DFT results

[r2SCAN+rVV10] K2Ce2PuSe6 (C2/m): average Bader volume of K = 22.4 Å³, average Bader volume of Ce = 20.6 Å³, average Bader volume of Pu = 21.2 Å³, average Bader volume of Se = 40.6 Å³
[r2SCAN+rVV10] tetragonal NiFrPS₄ (#140): average Bader volume of Fr = 42.7 Å³, average Bader volume of Ni = 16.6 Å³, average Bader volume of P = 10.8 Å³, average Bader volume of S = 32.5 Å³
[r2SCAN] monoclinic Zr₂Bi₂O₇ (#4): average Bader volume of Bi = 18.7 Å³, average Bader volume of Zr = 10.2 Å³, average Bader volume of O = 14.4 Å³
[r2SCAN+rVV10] monoclinic Ga₂Ba₃As₄ (#12): average Bader volume of Ba = 28.5 Å³, average Bader volume of Ga = 17.8 Å³, average Bader volume of As = 35.1 Å³
[r2SCAN] orthorhombic Pd₂SmGe (#62): average Bader volume of Sm = 18.1 Å³, average Bader volume of Pd = 20.1 Å³, average Bader volume of Ge = 16.7 Å³
[r2SCAN] Mg3Au2Ga4 (C2/m): average Bader volume of Mg = 6.5 Å³, average Bader volume of Au = 31.2 Å³, average Bader volume of Ga = 20.9 Å³
[r2SCAN] rhombohedral RhLiRb₂F₆ (#166): average Bader volume of Rb = 23.0 Å³, average Bader volume of Li = 3.0 Å³, average Bader volume of Rh = 11.6 Å³, average Bader volume of F = 13.8 Å³
[r2SCAN] hexagonal Pt₃Zr₅ (#193): average Bader volume of Zr = 15.4 Å³, average Bader volume of Pt = 27.3 Å³
[r2SCAN] cubic SnPtTe (#198): average Bader volume of Pt = 23.1 Å³, average Bader volume of Sn = 20.3 Å³, average Bader volume of Te = 26.6 Å³
[r2SCAN] monoclinic ordered TiRhSb₀.₅As₀.₅ (#6): average Bader volume of Ti = 10.7 Å³, average Bader volume of Rh = 20.4 Å³, average Bader volume of Sb = 23.8 Å³, average Bader volume of As = 21.0 Å³
[r2SCAN] tetragonal Ti₃Si (#139): average Bader volume of Ti = 13.2 Å³, average Bader volume of Si = 23.0 Å³
[r2SCAN+U] monoclinic Co₂Rb₃F₉ (#5): average Bader volume of Rb = 23.6 Å³, average Bader volume of Co = 7.4 Å³, average Bader volume of F = 14.7 Å³
[r2SCAN+U] orthorhombic VBaF₄ (#63): average Bader volume of Ba = 24.3 Å³, average Bader volume of V = 10.0 Å³, average Bader volume of F = 14.2 Å³
[r2SCAN] Co2Ta9Se6 (P-62m): average Bader volume of Co = 15.3 Å³, average Bader volume of Ta = 15.5 Å³, average Bader volume of Se = 24.7 Å³
[r2SCAN] V2RuIr (P21/m): average Bader volume of V = 9.2 Å³, average Bader volume of Ru = 16.8 Å³, average Bader volume of Ir = 19.2 Å³
[r2SCAN+U+rVV10] cubic Pa₆CoBr₁₅ (#229): average Bader volume of Co = 23.3 Å³, average Bader volume of Pa = 22.2 Å³, average Bader volume of Br = 37.6 Å³